[B3LYP-D4/C-PCM] the first intermediate in the aqueous cleavage of the Ga-As bond of Ga(OH)2(H2O)-AsH2 (a cluster model of GaAs) by HF, 1 further explicit water, etchant at 1 mol/L, a path on which the metal first binds the new group; at this point: with the bond whole and a new group other than water on the metal: Ga-As distance (bond to the leaving group) = 2.420 Å, Ga-F distance (new bond) = 1.841 Å, angle between the new bond and the bond to the leaving group = 118 degrees